Ir3Fe2Ni2 intermetallic (Cmcm) by GAM (remark: doubtful: it includes the strain energy of another functional's geometry) => mixing enthalpy with respect to I4/mmm Ir3Ni4 and I4/mmm Ir3Fe4 -33.13 meV/atom